Calculated properties

r²SCAN gives Ti4PtC2 (Cmcm) an electronic density of states N(E$_{F}$) with SO coupling of 0.45 per eV per atom and a spin-orbit-corrected cohesive energy E$_{coh}$ of 6.47 eV/atom.